Within HSE06 ΔSCF on HSE06+D3(BJ) geometries, a Hf atom (bonded to 6 O at 2.05 to 2.23 Å; 2.4 Å from the defect's centre; 5.6 Å into the amorphous HfO2 from the interface) at an O vacancy (charge +2; 6.2 Å into the amorphous HfO2 from the interface) in a stack of amorphous HfO2 on monolayer WS2 (remark: atoms' shifts narrowly missed their lab check; one small model of the interface; includes a wider rearrangement of the stack; the frozen core made Hf's shifts 21% too large in test molecules) is found to have a XPS binding-energy shift of Hf 4f from the same atom's defect-free value of 0.82 eV.
A Hf atom (bonded to 6 O at 2.04 to 2.37 Å and 1 N at 2.63 Å; 2.3 Å from the defect's centre; 2.7 Å into the monoclinic HfO2(010) from the electrode's outer plane) at an O vacancy (2.2 Å into the monoclinic HfO2(010) from the electrode's outer plane) in a stack of TiN(001)/m-HfO2(010)/TiN(001) stack was studied in PBEsol ΔSCF on r2SCAN geometries (remark: atoms' shifts narrowly missed their lab check; one small model of the interface; the stack has a lower, rebuilt form; without the defect, a final state screened by an electron from the metal, up to 1 eV under the poorly screened one; a final state screened by an electron from the metal, up to 1 eV under the poorly screened one; the frozen core made Hf's shifts 21% too large in test molecules), where its XPS binding-energy shift of Hf 4f from the same atom's defect-free value equals -0.39 eV, its initial-state part of the defect-induced Hf 4f BE shift (same atom, with vs. without the defect) equals -0.12 eV and its screening part of the defect-induced Hf 4f core-level shift (same atom, with vs. without the defect) equals -0.27 eV.
Within HSE06 ΔSCF on HSE06+D3(BJ) geometries, a Hf atom (bonded to 5 O at 2.00 to 2.08 Å and 1 H at 2.20 Å; bonded to the added H; 3.4 Å into the amorphous HfO2 from the interface) at an O vacancy with added H (charge +1; 1.9 Å into the amorphous HfO2 from the interface) in a stack of a-HfO2/ML-WSe2 (remark: atoms' shifts narrowly missed their lab check; one small model of the interface; the frozen core made Hf's shifts 21% too large in test molecules) is found to have a XPS binding-energy shift of Hf 4f from the same atom's defect-free value of 0.40 eV.
A Hf atom (bonded to 7 O at 1.96 to 2.40 Å; bonded to the added O; 0.1 Å into the amorphous SiO2 from the interface) at interstitial O (charge -2; 1.4 Å into the amorphous SiO2 from the interface) in a stack of amorphous HfO2 on amorphous SiO2 was studied in HSE06 ΔSCF (remark: atoms' shifts narrowly missed their lab check; one small model of the interface; includes a wider rearrangement of the stack; the frozen core made Hf's shifts 21% too large in test molecules), where its XPS binding-energy shift of Hf 4f from the same atom's defect-free value equals -0.62 eV.
Within r2SCAN ΔSCF, a Hf atom (bonded to 7 O at 2.08 to 2.22 Å; 1.9 Å from the defect's centre; 5.1 Å into the monoclinic HfO2(010) from the electrode's outer plane) at an O vacancy (4.1 Å into the monoclinic HfO2(010) from the electrode's outer plane) in a stack of monoclinic-phase HfO2(010) between two Pt(111) electrodes (remark: atoms' shifts narrowly missed their lab check; one small model of the interface; atoms move off their sites; the defect has rebonded away from its first site; the shift's zero is unsure by a few tenths of an eV; the frozen core made Hf's shifts 21% too large in test molecules) is found to have a Hf 4f core-level binding-energy shift ΔE_B from the mean peak position 3 to 5.5 Å from the metal in monoclinic HfO2(010) with the defect absent of 0.36 eV.
Within LAK ΔSCF on r2SCAN geometries, a Hf atom (bonded to 4 O at 2.01 to 2.10 Å, 1 H at 2.29 Å and 1 N at 2.43 Å; bonded to the added H; 2.5 Å into the monoclinic HfO2(001) from the electrode's outer plane) at interstitial H (1.8 Å into the monoclinic HfO2(001) from the electrode's outer plane) in a stack of monoclinic HfO2(001) between TaN(001) electrodes (remark: atoms' shifts narrowly missed their lab check; one small model of the interface; the stack has a lower, rebuilt form; without the defect, a final state screened by an electron from the metal, up to 1 eV under the poorly screened one; a final state screened by an electron from the metal, up to 1 eV under the poorly screened one; the frozen core made Hf's shifts 21% too large in test molecules) is found to have a XPS binding-energy shift of Hf 4f from the same atom's defect-free value of 0.50 eV.
A Hf atom (bonded to 6 O at 2.00 to 2.23 Å; 2.7 Å from the defect's centre; 3.3 Å into the amorphous HfO2 from the interface) at an O vacancy (charge +2; 5.1 Å into the amorphous HfO2 from the interface) in a stack of a-HfO2-coated a-Al2O3 was studied in PBEsol ΔSCF on HSE06 geometries (remark: atoms' shifts narrowly missed their lab check; one small model of the interface; includes a wider rearrangement of the stack; the frozen core made Hf's shifts 21% too large in test molecules), where its Hf 4f core-level shift with respect to the mean binding energy in the interior of a-HfO2 without the defect equals 0.48 eV, its Hf 4f ΔBE (initial-state part, ref. mean BE inside a-HfO2 without the defect) equals 0.45 eV and its final-state contribution to the Hf 4f core-level shift relative to the mean line inside defect-free amorphous HfO2 equals 0.03 eV.
Within r2SCAN ΔSCF, Hf on Zr's site next to N on O's site in monoclinic ZrO2 (space group P21/c) (charge -1, on the O site with 4 Zr at 2.15 to 2.27 Å, atom: Hf with 6 O at 2.07 to 2.27 Å and 1 N at 2.18 Å, part of the defect) (remark: such values missed their lab check, which had only other elements; the frozen core may make Hf's shifts 10 to 20% too large) is found to have a Hf 4f core-level shift with respect to Hf_Zr in the 0 charge state of -0.44 eV, an initial-state contribution to the Hf 4f core-level shift relative to substitutional Hf on the Zr site in charge state 0 of -0.35 eV and a core-hole screening contribution to the Hf 4f binding-energy shift with respect to substitutional Hf_Zr with charge 0 of -0.09 eV.